Calculated properties

Q: What does AM05 give for L10 PtNi (at 16 GPa) (remark: without LO-TO splitting)?
A: The top zone-centre optical mode is 310 cm^-1.

Q: What does GGA-PBE give for Ti1 W2 [I4/mmm]?
A: The length of lattice vector a is 3.176 Å, the c-axis lattice parameter is 9.597 Å, the density is 14.26 g/cm^3 and the mean distance to the closest neighbouring atom is 2.727 Å.

Q: What does LDA give for Cd1 K4 P2 [R-3m] (+0.8% [11-20] uniaxial strain)?
A: The calculated minimum direct energy gap is 0.792 eV.

Task: estimate the GGA-PBEsol result for a two-dimensional structure of Se2 Sn1 Zn1 (remark: doubtful).
Answer: VBM depth below vacuum 5.3 eV

Task: estimate the r²SCAN result for TiIr4Al [F-43m].
Answer: enthalpy of formation -0.2 eV per atom

Task: estimate the GGA-PBEsol result for alpha-gallium nitride.
Answer: static dielectric constant κ 11
In experiments on GaN (P63mc), the static permittivity is 8.9 (300 K).

Task: estimate the HSE06 result for 1T-platinum disulfide (cell parameters taken from PtSe2).
Answer: calculated minimum direct energy gap 1.162 eV

Task: estimate the GGA-PBE result for CdHg2Se3 [P3m1].
Answer: cell volume per atom 30 A^3/atom

Task: estimate the GGA-PBEsol result for F4 Fe1 K1 Na1 [Fmm2].
Answer: cell volume per atom 15 A^3/atom

Task: estimate the PET-OMat-S+D3(BJ) (machine-learned potential) result for InNbO4 [P2/c] (+3.6% shear strain between [001] and [010]).
Answer: strain energy per atom 3.192 meV per atom and τ 2.270 GPa

Q: What does GGA-PBEsol give for Co1 Nb3 Ni4 Si4 [Pm]?
A: The density is 7.474 g/cm^3, the mean distance to the closest neighbouring atom is 2.355 Å, the length of lattice vector a is 5.998 Å, the lattice parameter b is 3.625 Å, the c-axis lattice parameter is 7.002 Å and the conventional-cell β is 91.92 °.

Task: estimate the GGA-PBE result for Pt1 S2 Se2 Sn1 [P3m1] (remark: doubtful: it includes the strain energy of another functional's geometry).
Answer: enthalpy of formation -0.3 eV per atom